We ran GFN1-xTB (tight binding) on trigonal ordered WS1.25Se0.75 (P3m1) and found that its average volume per atom is 17.7 Å3/atom.